DFT results

r2SCAN run on amorphous In-Ga-Zn oxide (In:Ga:Zn = 4:2:3), O atom (bonded to 1 In and 2 Ga; 2.75 Å from the defect) at interstitial H (charge -1; as a hydroxyl; nearest metals Ga at 2.2 Å, Zn at 2.2 Å, Ga at 2.5 Å, Zn at 2.6 Å and In at 3.1 Å) (remark: such values missed their lab check; a learned potential made the glass; metals trap two of the electrons, and in HSE06 such forms are almost never as stable as charge +1; includes a lasting rearrangement of the glass) finished: ¹⁷O quadrupole coupling constant (C_Q) = 4.37 MHz, asymmetry parameter η of the electric field gradient tensor = 0.28
r²SCAN+rVV10 run on originally bare (0001) face of alpha-Al₂O₃ after uptake of 15.3 HF molecules per square nanometer, 1.37 nm² cell (remark: a rebuilt layer, which a real surface needn't reach; from a provisional projection) finished: arithmetic mean of the H-O ICOHP over added H atoms bonded to 1 O = -9.27 eV, mean hydrogen–oxygen bond order (ICOBI) for added hydrogen bound to 1 O = 0.74
PBEsol ΔSCF on r²SCAN+rVV10 geometries run on Ru(0001)-(2×2) with 0.25 ML of O in hcp sites, C atom (in C7H9Ru; bonded to 3 C and Ru) of the adsorbed product of the step Ru(EtCp)2 → Ru(EtCp)* + EtCp*, coverage 0.99 per nm² (remark: its lab check passed, but had no case like this; the product may have lower forms) finished: C 1s BE (vs. EF, one-point calibration to experiment) = 284.97 eV
RPBE//rev-vdW-DF2 run on an adlayer of atomic C on Mo(111), 1.2 nm² cell finished: adsorbate formation energy averaged over the layer, 0.8 nm⁻², with chemical potentials set by CH₄(g) and H₂(g) = 1.49 eV
PBEsol run on OH-terminated amorphous SiO₂ (4.1 OH nm⁻²), band of the bend of OH bonded to Si (the 3rd highest in wavenumber of 3 such; 4 modes per cell) at the reacting site before the step O-H* + SiMe3Cl → O-SiMe3* + HCl, 1.5 nm² cell (remark: not checked against measurements; one small patch, and a learned potential made the glass) finished: absolute IR intensity A per cell (E-field perpendicular to the surface) = 72 km/mol
LAK on r²SCAN geometries run on amorphous 2:3:1 indium-gallium-zinc oxide, O atom (bonded to 1 In and 3 Ga at 1.84 to 2.25 Å), defect-free, quenched sample 1 (remark: such values missed their lab check; a learned potential made the glass) finished: ¹⁷O quadrupole coupling constant (C_Q) = 3.22 MHz
optB88-vdW//rev-vdW-DF2 run on the reaction AlCl* → Al* + Cl* on Al/Ni-terminated NiAl(110) precovered with 10.7 O per nm², 0.94 nm² cell (remark: the same calculation in rev-vdW-DF2 missed its lab check on clean surfaces' barriers; the surface itself rearranges; only an estimate, as no saddle converged; the clean surface's value is doubtful; the top lies below the separated reactants or products) finished: ΔETS relative to the clean surface (gas-phase reference for both) = -1.60 eV
r²SCAN on HSE06 geometries run on IGZO (P2/m), Si on the Ga site complexed with N on the O site, Ga and Zn ordered in rows, charge +1, spin 1/2, on the O site with 2 Ga and 2 Zn at a mean 2.03 Å, about C1 symmetry, nucleus: Zn with 4 O at 1.94 to 1.98 Å, 2.59 Å from the atom with the most spin finished: quadrupole coupling constant of ⁶⁷Zn = -6.63 MHz, Voronoi atomic spin population ρ = 0.013 electrons